DFT results

Q: What does r2SCAN give for LuCuO₂ [R3̄m, rhombohedral]?
A: The highest polar longitudinal frequency is 722 cm-1.

Q: What does r2SCAN and HSE06 give for Ba3Er2Cu2PtO10 [C2/m]?
A: The highest polar longitudinal frequency is 668 cm-1.

Task: estimate the r2SCAN and r2SCAN+rVV10 result for Ga2AlAsSe3 [Cm].
Answer: highest polar longitudinal frequency 431 cm-1

Task: estimate the r2SCAN result for caesium lead fluoride [R3c, rhombohedral].
Answer: highest polar longitudinal frequency 349 cm-1

Task: estimate the r2SCAN and r2SCAN+rVV10 result for MgGeSe₃ [P2₁/m, monoclinic] (remark: has imaginary modes).
Answer: highest polar longitudinal frequency 343 cm-1

Task: estimate the r2SCAN result for Ca₂YW₂O₈(AsO₄) [I4₁/a, tetragonal].
Answer: highest polar longitudinal frequency 938 cm-1

Q: What does r2SCAN give for Zn₃ScGaO₆ [R3m, rhombohedral]?
A: The highest polar longitudinal frequency is 676 cm-1.

Task: estimate the r2SCAN and r2SCAN+rVV10 result for tantalum trisulphide [P2₁/m, monoclinic].
Answer: highest polar longitudinal frequency 393 cm-1

Task: estimate the r2SCAN result for BaNpO₄(OH)·H₂O [P1̄, triclinic].
Answer: highest polar longitudinal frequency 3624 cm-1

Q: What does r2SCAN give for wurtz-stannite AgCd₂GaS₄?
A: The highest polar longitudinal frequency is 367 cm-1.

Q: What does r2SCAN give for lanthanum orthoniobate [P2/c, monoclinic]?
A: The highest polar longitudinal frequency is 825 cm-1.

Q: What does r2SCAN give for NdY3S6 [P21/m]?
A: The highest polar longitudinal frequency is 364 cm-1.

Task: estimate the r2SCAN and HSE06 result for AgInCr4Se8 [F-43m].
Answer: highest polar longitudinal frequency 285 cm-1

Task: estimate the r2SCAN result for Ag₂ZnF₈ [P2₁/c, monoclinic].
Answer: highest polar longitudinal frequency 625 cm-1

Q: What does r2SCAN and HSE06 give for Ba₃Cu₃Sc₄O₁₂ [I4/mcm, tetragonal]?
A: The highest polar longitudinal frequency is 703 cm-1.

Q: What does r2SCAN and r2SCAN+rVV10 give for YPSe₄ [P1̄, triclinic]?
A: The highest polar longitudinal frequency is 481 cm-1.

Q: What does r2SCAN and r2SCAN+rVV10 give for NiS6F2 [C2/m]?
A: The highest polar longitudinal frequency is 647 cm-1.

Q: What does r2SCAN give for TiRuTe [F4̄3m, cubic]?
A: The highest polar longitudinal frequency is 302 cm-1.

Task: estimate the r2SCAN result for RaF2 [Fm-3m].
Answer: highest polar longitudinal frequency 313 cm-1

Q: What does r2SCAN give for kiddcreekite (Cu₆SnWS₈)?
A: The highest polar longitudinal frequency is 429 cm-1.

Task: estimate the r2SCAN+U and HSE06 result for CuFe₂F₈·2H₂O [C2/c, monoclinic].
Answer: highest polar longitudinal frequency 3589 cm-1

Task: estimate the r2SCAN result for Mg₂TaN₃ [C2/m, monoclinic].
Answer: highest polar longitudinal frequency 734 cm-1

Task: estimate the r2SCAN and r2SCAN+rVV10 result for Ba(OH)I·4H₂O [P1̄, triclinic].
Answer: highest polar longitudinal frequency 3699 cm-1

Task: estimate the r2SCAN and r2SCAN+rVV10 result for BaCaAg₂As₂ [P3̄m1, trigonal].
Answer: highest polar longitudinal frequency 216 cm-1